Calculated properties

HSE06 ΔSCF on r2SCAN+rVV10 geometries run on (0001) face of wurtzite-structure ZnO after hydroxylation, carrying 5.6 OH bridges per nm², surface Zn atom (bonded to 4 O; 1.3 Å below the adsorbate-free surface's top heavy atom; one of 2 alike) beside reacted HBr (split into Br (on Zn) and H (on O)), coverage 0.92 per nm² (remark: its lab check passed, but had no case like this; the slab has an unscreened polarization field; the slab's own field lowers the top's lines by roughly 0.2 eV against the substrate's; other products may be lower) finished: EB(Zn 2p3/2) − EB(substrate Zn 2p3/2) = 0.56 eV
PBEsol ΔSCF on r2SCAN+rVV10 geometries run on bare non-crystalline InGaZnO4, surface Zn atom (bonded to 3 O, and to Cl of the adsorbate; 0.8 Å below the adsorbate-free surface's top heavy atom; one of 2 alike) beside reacted Cl2 (split into Cl (on Zn) and Cl (on O and Zn)), coverage 0.86 per nm² (remark: its lab check passed, but had no case like this; one small patch, and a learned potential made the glass; other products may be lower) finished: EB(Zn 2p3/2) − EB(substrate Zn 2p3/2) = 0.86 eV
PBEsol ΔSCF on r2SCAN+rVV10 geometries run on pristine rhodium (111) substrate, Zn atom (in C2H5Zn; bonded to C, and to 3 Rh of the surface) of the adsorbed product of the step ZnEt2 → ZnEt* + Et*, coverage 1.01 per nm² (remark: not checked against measurements; the product may have lower forms) finished: core-level Zn 2p3/2 binding-energy shift (relative to Zn bonded to 2 C in gaseous ZnEt2, after adding the adsorbate-free surface's work function) = -2.32 eV
r2SCAN ΔSCF on r2SCAN+rVV10 geometries run on bare, unpassivated (-111) surface of the monoclinic polymorph of HfO2, Zn atom (bonded to 2 C, and to 2 O of the surface) of intact adsorbed ZnEt2, coverage 0.76 per nm² (remark: not checked against measurements) finished: core-level Zn 2p3/2 binding-energy shift (relative to Zn bonded to 2 C in gaseous ZnEt2) = -2.03 eV, initial-state part of the Zn 2p3/2 shift (relative to Zn bonded to 2 C in gaseous ZnEt2) = -0.66 eV, final-state (screening) part of the Zn 2p3/2 shift (relative to Zn bonded to 2 C in gaseous ZnEt2) = -1.37 eV
r2SCAN ΔSCF on r2SCAN+rVV10 geometries run on hydroxylated α-Al2O3(0001) surface with 15.3 bridging OH groups per nm², Zn atom (bonded to 2 Cl, and to 2 O of the surface) of intact adsorbed ZnCl2, coverage 0.73 per nm² (remark: not checked against measurements) finished: XPS chemical shift of Zn 2p3/2 vs. Zn bonded to 2 Cl in ZnCl2(g) = -4.52 eV, ΔBE_initial(Zn 2p3/2) vs. Zn bonded to 2 Cl in ZnCl2(g) = -3.61 eV, final-state relaxation contribution to the Zn 2p3/2 chemical shift from zinc bonded to 2 chlorine atoms in the free ZnCl2 molecule = -0.91 eV
r2SCAN ΔSCF on r2SCAN+rVV10 geometries run on bare W(110), Zn atom (in C2H5Zn; bonded to C, and to 3 W of the surface) of reacted ZnEt2 (split into C2H5Zn (on W) and C2H5 (on W)), coverage 0.88 per nm² (remark: not checked against measurements; other products may be lower) finished: core-level Zn 2p3/2 binding-energy shift (relative to Zn bonded to 2 C in gaseous ZnEt2, after adding the adsorbate-free surface's work function) = -2.55 eV, initial-state part of the Zn 2p3/2 shift (relative to Zn bonded to 2 C in gaseous ZnEt2, after adding the adsorbate-free surface's work function) = 0.82 eV, final-state (screening) part of the Zn 2p3/2 shift (relative to Zn bonded to 2 C in gaseous ZnEt2, after adding the adsorbate-free surface's work function) = -3.37 eV
RPBE ΔSCF on r2SCAN+rVV10 geometries run on pristine molybdenum (110) substrate, Zn atom (bonded to 2 C, and to 4 Mo of the surface) of intact adsorbed ZnEt2, coverage 0.89 per nm² (remark: not checked against measurements; at best metastable, as a reacted form is lower) finished: core-level Zn 2p3/2 binding-energy shift (relative to Zn bonded to 2 C in gaseous ZnEt2, after adding the adsorbate-free surface's work function) = -2.64 eV
PBEsol ΔSCF on r2SCAN+rVV10 geometries run on zinc-blende ZnS(110), with one H2S for each top Zn, a third of them split into SH and H, surface Zn atom (bonded to 4 S; 3.9 Å below the surface's top heavy atom; one of 3 alike) (remark: its lab check passed, but had no case like this; the surface is metastable, as it has a lower form) finished: EB(Zn 2p3/2) − EB(substrate Zn 2p3/2) = -0.06 eV